DFT results

TM run on ZrIn₂Cl₆ (space group P3̄m1) finished: volume = 26.4 Å³ per atom
HSE06 hybrid DFT run on BiIn₂NaI₆ (space group R3) finished: volume = 44.9 Å³ per atom